{"compound": "fluorinated anatase TiO2(101) (10.3 F nm⁻²)", "system": "top Ti atom (originally bonded to 4 O and 2 F) carrying 4 CH3 (the surface has 4 F fewer), surface area of 1.16 nm² per cell", "method": "r²SCAN+rVV10", "remark": "a state may be metastable", "q_Bader(Ti) [e]": 1.99, "net Bader charge of all ligands [e]": -1.67, "Δz(Ti), outward positive [angstrom]": 1.82, "shortest surface bond of the Ti atom [angstrom]": 1.97, "number of remaining Ti–surface bonds": 1}